| Crystal | Space group | System | Functional | Remark | Result |
|---|---|---|---|---|---|
| lithium cobalt nickel hydride LiCo$_3$Ni$_4$H$_2$ | P$\bar{3}$m1, no. 164 | - | r2SCAN | the magnetic order is undecided | maximum local magnetic moment 2.02 μ_B; magnetization 0.97 T; magnitude of the spin polarisation P at the Fermi energy 64 %; energy advantage of parallel spin alignment over the best alternative arrangement 0.0 meV per magnetic atom |
| Ca3LaGaSb4 | P21/m | - | r2SCAN | - | ΔH$_f$ -1.08 eV atom⁻¹ |
| H$_2$Mg$_2$O$_5$Si | P31m, no. 157 | (10$\bar{1}$0) surface plane | r2SCAN+rVV10 | - | surface energy σ 1.88 J m-2 |
| NaSrCd2GeBi | P21/m | - | r2SCAN+rVV10 | - | volumetric mass density 6.46 g/cm³; energy relative to competing phases 35 meV per atom; atomisation energy per atom 2.51 eV atom⁻¹; total DOS at the Fermi energy 0.03 per eV per atom |
| Sc2CHF | P3m1 | - | r2SCAN+D4 | - | magnetic moment 0.00 μB per atom |
| F$_2$Pd$_5$Si$_2$ | I4/mmm, no. 139 | - | r2SCAN | - | volumetric mass density 7.75 g/cm³; energy relative to competing phases 308 meV per atom; atomisation energy per atom 4.55 eV atom⁻¹; total DOS at the Fermi energy 0.52 per eV per atom |
| Al5BiP4 | Pmm2 | no spin | r2SCAN+rVV10 | - | ΔH$_f$ -0.52 eV atom⁻¹ |
| gallium tin oxide GaSnO$_2$ | C2/m, no. 12 | - | r2SCAN+rVV10 | - | volumetric mass density 6.12 g/cm³; energy relative to competing phases 53 meV per atom; atomisation energy per atom 4.70 eV atom⁻¹; total DOS at the Fermi energy 0.08 per eV per atom |
| O$_5$Sb$_2$Sn$_2$ | P2$_1$/c, no. 14 | - | r2SCAN | - | magnetic moment 0.00 μB per atom |
| hafnium titanium oxide Hf$_2$TiO$_5$ | C2/m, no. 12 | - | r2SCAN+U | - | volume 13.2 A^3/atom |
| copper(III) fluoride | R$\bar{3}$c, no. 167 | - | r2SCAN+U+rVV10 | - | maximum local magnetic moment 1.19 μ_B; magnetization 0.00 T; energy advantage of parallel spin alignment over the best alternative arrangement -111 meV per magnetic atom |
| CN$_4$Ni$_2$Zr | Pm, no. 6 | - | the learned potential PET-OMATPES, at its own relaxed structure and not DFT's | - | mean atomic volume of the MLFF-optimized structure 13.92 A^3/atom; MLIP formation energy (MLIP-relaxed structures) -0.411 eV atom⁻¹; energy relative to competing phases from a machine-learning potential at its own optimized geometries 151 meV per atom |
| TaMo4C | P4/nmm | - | r2SCAN | - | ΔH$_f$ -0.22 eV atom⁻¹ |
| copper hafnium oxide Cu$_2$HfO$_5$ | Imm2, no. 44 | - | r2SCAN | - | volumetric mass density 6.22 g/cm³; atomisation energy per atom 5.15 eV atom⁻¹ |
| cobalt niobium silicide Co$_2$NbSi | Pnma, no. 62 | - | r2SCAN | - | ΔH$_f$ -0.39 eV atom⁻¹ |
| YTaVFe3 | R3m | - | PBEsol | - | ΔH$_f$ -0.05 eV atom⁻¹ |